First-principles data

Within B3LYP-D4/C-PCM with no outer waters, the aqueous [Fe(C6H5O)(H2O)5]²⁺ ion (octahedral, sextet, ligand bound by 1 phenolic O; ligand, in any protonation state: phenolate) (remark: a ligand is largely a radical, so the oxidation state is only formal) is found to have a bond length from Fe to the ligand's phenolic O of 1.876 Å, a shortest bond length from Fe to water of 2.123 Å and a longest bond length from Fe to water of 2.131 Å.